formula & symmetry & system & observed & theory & remark & result \\
\hline
Mg$_{3}$Zn$_{5}$S$_{8}$ & P3m1, no. 156 & substitutional As impurity at the S site (As$_{\mathrm{S}}$) (site 5 of 8), 1/24 substitution & - & DFT (r2SCAN) & - & calculated widest gap near the Fermi level 2.074 eV; calculated gap between filled and empty levels 0.000 eV \\
KCuH2 & C2/m & neutral H vacancy (site 1 of 2), 32-atom cell & - & rMS-RPBEl & - & calculated widest gap near the Fermi level 0.422 eV; calculated gap between filled and empty levels 0.422 eV \\
β-GaSe & - & substitutional C impurity at the Se site (C$_{\mathrm{Se}}$), 1/16 substitution & undoped GaSe (hexagonal, P63/mmc): band gap = 2.09 eV & DFT (LDA) & - & calculated widest gap near the Fermi level 0.529 eV; calculated gap between filled and empty levels 0.196 eV \\
scrutinyite (PbO$_{2}$) & - & substitutional Fe impurity at the Pb site (Fe$_{\mathrm{Pb}}$), with 12.5% iron & undoped PbO2 (β, P42/mnm): optical gap = 1.7 eV & hybrid DFT (HSE06) & - & calculated widest gap near the Fermi level 0.556 eV; calculated gap between filled and empty levels 0.556 eV; net spin moment of the cell 4 μB; largest spin moment on one atom 3.496 μB \\
AlB$_{4}$N$_{5}$ & Imm2, no. 44 & neutral Al-on-B antisite defect (Al$_{\mathrm{B}}$) (site 2 of 2), 50-atom supercell & - & hybrid DFT (HSE06) & - & calculated widest gap near the Fermi level 4.617 eV; calculated gap between filled and empty levels 4.617 eV \\
C$_{2}$BiO$_{3}$ & C2/m, no. 12 & neutral O vacancy (V$_{\mathrm{O}}$) (5-fold site), 36-atom supercell & - & GW (G0W0@r²SCAN) & - & calculated widest gap near the Fermi level 2.864 eV; calculated gap between filled and empty levels 2.864 eV \\
Ga$_{3}$BN$_{3}$P & P3m1, no. 156 & neutral B-on-P antisite defect (B$_{\mathrm{P}}$), 32-atom supercell & - & CAM-B3LYP & doubtful & calculated widest gap near the Fermi level 0.422 eV; calculated gap between filled and empty levels 0.000 eV; net spin moment of the cell 0.500 μB; largest spin moment on one atom 0.126 μB \\
GaAl$_{2}$As$_{3}$ & Pm, no. 6 & neutral Al-on-As antisite defect (Al$_{\mathrm{As}}$) (site 6 of 6), 24-atom supercell & - & DD-RSH-CAM & doubtful: the moment doesn't fit the electron count, so bands are partly filled on this k-mesh & calculated widest gap near the Fermi level 0.300 eV; calculated gap between filled and empty levels 0.000 eV; net spin moment of the cell 0.750 μB; largest spin moment on one atom 0.090 μB \\
CaP$_{2}$N$_{4}$ & Cc, no. 9 & neutral P-on-N antisite defect (P$_{\mathrm{N}}$) (site 3 of 4), 28-atom supercell & - & DD-RSH-CAM & - & calculated widest gap near the Fermi level 5.177 eV; calculated gap between filled and empty levels 5.177 eV \\
K$_{2}$PbHfSe$_{4}$ & P2/m, no. 10 & neutral Se self-interstitial (Se$_{\mathrm{i}}$), 32-atom supercell & - & hybrid DFT (HSE06) & - & calculated widest gap near the Fermi level 1.199 eV; calculated gap between filled and empty levels 1.199 eV \\
Ba$_{3}$SiO$_{5}$ & I4/mcm, no. 140 & substitutional Mg impurity at the Si site (Mg$_{\mathrm{Si}}$), 1/4 substitution & - & DFT (r2SCAN) & - & calculated widest gap near the Fermi level 4.209 eV; calculated gap between filled and empty levels 0.000 eV \\
cadmoselite (CdSe) & - & substitutional Lu impurity at the Cd site (Lu$_{\mathrm{Cd}}$), 1/18 substitution & undoped CdSe (P63mc): band gap = 1.73 eV (bulk) & hybrid DFT (HSE06) & - & calculated widest gap near the Fermi level 1.571 eV; calculated gap between filled and empty levels 0.000 eV \\